Q: What does hybrid DFT (HSE06) give for interstitial H near the interface of amorphous SiO2 on amorphous InGaZnO4 (1.9 Å into the amorphous InGaZnO4 from interface 2, bonded to 1 O at charge +1, bonded to 1 Zn at charge -1) (remark: one site in one model; one charge is only metastable; the H stays a proton, with its electrons on the stack's own atoms; this method missed its lab check)?
A: The Fermi level above the amorphous InGaZnO4 VBM at which charge states +1 and 0 have equal formation energy is 4.10 eV, the trap depth below the conduction band of amorphous InGaZnO4, +1/0 transition is -1.48 eV, the Fermi level above the amorphous SiO2 VBM at which charge states +1 and 0 have equal formation energy is 5.26 eV and the trap depth below the conduction band of amorphous SiO2, +1/0 transition is 2.21 eV.

Q: What does DFT (r2SCAN) give for V_O with added H near the a-Al2O3/a-InGaZnO4 interface (z = 0.2 Å into amorphous InGaZnO4, with z = 0 at interface 1) (remark: one site in one model; one charge is only metastable; the passivant doesn't stay bonded at the defect; its depth differs with its charge; the same calculation in HSE06 missed its lab check)?
A: The Fermi level above the amorphous InGaZnO4 VBM at which charge states +3 and +2 have equal formation energy is 2.91 eV.